DFT results

## Ir2Pt2Ni3Al7 intermetallic (space group P4/mmm, tetragonal)
r2SCAN+rVV10 results
average DOS within approximately ±0.4 eV of the Fermi level: 0.315 states/eV per atom

## MnAu9Cu2 intermetallic (space group P4/mmm, tetragonal)
OFR2 results
average DOS within approximately ±0.4 eV of the Fermi level: 0.349 states/eV per atom
electron spin polarization in an energy window around EF: -21.02 %
maximum local spin moment: 4.196 μ_B

## indium ruthenium oxide (InRuO3) (space group Pnma, orthorhombic)
r2SCAN+rVV10 results
average DOS within approximately ±0.4 eV of the Fermi level: 0.334 states/eV per atom
electron spin polarization in an energy window around EF: -77.37 %
maximum local spin moment: 0.798 μ_B

## ordered In2.5Ga0.5Te4 (space group I-4, tetragonal)
HSE06 results
average DOS within approximately ±0.4 eV of the Fermi level: 0.255 states/eV per atom